{"formula": "tetragonal Mg-Zr-Pt-Bi compound MgZrPt₂Bi₂", "sg": "#122", "xc": "r2SCAN meta-GGA", "EFG tensor eigenvalue V_zz for Mg [×10²¹ V/m²]": 0.09, "EFG asymmetry parameter η at the Mg site": 0.00, "modulus of the magnesium nuclear quadrupole coupling e²Qq/h [MHz]": 0.455, "position of the highest-frequency peak in the magnesium NQR spectrum [MHz]": 0.137, "EFG tensor eigenvalue V_zz for Zr [×10²¹ V/m²]": -0.65, "EFG asymmetry parameter η at the Zr site": 0.00}